DFT results

Pb<sub>12</sub>Ti<sub>11</sub>TcO<sub>35</sub>F in P1
functional: r2SCAN
enthalpy of formation: -2.46 eV atom⁻¹